Simulation summary

r2SCAN run on low-density a-InGaZnO4 (ρ = 5.53 g/cm³), Ga atom (neighbours O at 1.82, 1.86, 1.90 and 1.91 Å; nearest metal In at 3.03 Å), defect-free, quenched sample 4 (remark: not checked against measurements; a learned potential made the glass) finished: Ga 1s binding energy shift in the initial-state approximation, relative to the Ga mean in the pristine film = 0.22 eV